According to HSE06@PBE, the (010) surface of In3AlAs4 in Cm (6.3 Å film) has an electron affinity (EA) of 4.5 eV.
According to DFT-PBEsol, a neutral Rh antisite on the Ga site (RhGa) in As1 Ga2 Rh5 in No. 55 (32-atom simulation cell, with respect to the elemental phases) has a formation energy of 2.7 eV.
At the DFT-PBE level, the (110) facet of Bi1 Ca2 P1 Sr1 in No. 123 (d_slab = 6.1 Å) shows a surface energy σ of 0.4 J/m².
At the DFT-PBE level, a neutral Ge-site vacancy (VGe) (next to 4 Si) in Ge3 Si2 Sn1 in No. 156 (24-atom simulation cell, with respect to the elemental phases) shows a formation energy of 2.4 eV.
According to DFT-PBE, a slab cut parallel to the (0001) plane of Co2 Fe1 (approximately 12 Å thick, {111} in cubic notation, with palladium replacing the outermost cobalt) has a net magnetization of 1.5 μB per atom.
According to PET-OMat-S (machine-learned potential), Ag1 Al3 Cu1 in No. 156 has a lowest zone-center optical phonon frequency (negative if imaginary) of 87.16 cm-1.
According to DFT (LDA), the (010) surface of Ga2AsP in Cm (17.6 Å film) (remark: doubtful: it includes the strain energy of another functional's geometry) has a surface energy σ of 0.8 J/m².
At the DFT-PBEsol level, the (010) surface of In3Sn in Cm (5.5 Å film) shows a surface energy σ of 0.4 J/m².
According to DFT (LDA), Al5 N6 Sc1 in No. 146 has a theoretical widest band gap in the vicinity of the Fermi level of 3.744 eV and a theoretical highest occupied to lowest unoccupied eigenvalue gap of 3.744 eV.
At the DFT-PBE level, the (001) facet of diamond cubic silicon (slab thickness 12.2 Å, H-passivated) shows a theoretical energy band gap of 1.1 eV. Measurements on bulk Si (diamond, Fd-3m) find a band gap of 1.11 eV (298 K).
According to optB88-vdW, the (010) facet of Ga2 In1 P3 in No. 44 (d_slab = 17.7 Å) has an electron affinity (EA) of 4.4 eV.
At the PET-MAD-S 1.6 (machine-learned potential) level, Hg at the Al position (HgAl) in Al1 As3 Ga3 Sb1 in No. 38 (1 in every 4 substituted) shows a substitution energy E_sub of 1.3 eV.
At the PBE+D3 level, Si at the As position (SiAs) (site 3 of 3) in ordered AlAs0.5Sb0.5 in No. 1 (1 in every 6 substituted) (remark: doubtful: it includes the strain energy of another functional's geometry) shows a substitution energy E_sub of 1.6 eV.
According to PBE+D3(BJ), an isolated sheet of yttrium monochloride in No. 166 (1L nanosheet) has a work function of 4.8 eV.
At the DFT (r2SCAN) level, Cs at a substitutional site (CsAc) in face-centered cubic actinium (12.5% Cs-doped) shows a density of states within about 0.4 eV of the Fermi energy of 1.564 states/eV per atom.
According to DFT-PBEsol, a (010) film of FeNiB (about 8 Å thick ({100} on the underlying tetragonal axes), with Pd for the outermost Fe) has a net magnetization of 0.4 μB per atom.